Simulation summary

Formula  Space group  System  Theory  Remark  Result
RuNiCaGe₂  I-4m2  -  r2SCAN meta-GGA  -  a-axis lattice constant 4.032 Å; unit-cell edge length c 10.53 Å
ZnPtRhHf  I-4m2  Au at the Pt position (AuPt), substitution level 1/8  rMS-RPBEl  doubtful: it includes the strain energy of another functional's geometry  substitution energy 1.1 eV
GaPdRhMg  F-43m  neutral Mg vacancy (VMg), cell size N_atoms = 32  HSE06 hybrid DFT  -  density of states within about 0.4 eV of the Fermi energy 0.217 states/eV per atom
InSbS  C2/m  sheet, 2 layers  DFT-LDA  -  calculated band gap 1.3 eV
RhIrBaSi₂  I-4m2  (100) surface plane, d_slab = 6.1 Å  BEEF-vdW  -  density of states within about 0.2 eV of the Fermi energy 0.534 states/eV per atom
MnYCsBr₆  P312  (11-20) surface plane, d_slab = 14.0 Å  DFT (PBEsol)  -  maximum spin magnetic moment on a single atom 4.468 μ_B
TaHf₂Ge₆  C222  -  PET-OMAD-S (machine-learned potential)  -  formation energy -0.5 eV per atom
LiHSe  Cc  As at the Se position (AsSe), substitution level 1/24  PBEsol+D3  -  cell spin magnetic moment 1 μ_B; maximum spin magnetic moment on a single atom 0.646 μ_B